Calculated properties

Task: estimate the r²SCAN result for a Si vacancy with added 2 H near the interface of HfO2/SiO2 on Si0.75Ge0.25(001) strained to Si (depth 3.1 Å in Si₀.₇₅Ge₀.₂₅ from interface 1, upper Si₀.₇₅Ge₀.₂₅(001)/SiO₂ interface) (remark: one site in one model; not checked against measurements).
Answer: binding energy (positive if bound) relative to 2 separate atoms of interstitial H 6.6 Å into the Si0.75Ge0.25 (Fermi level at the VBM of Si0.75Ge0.25) 4.29 eV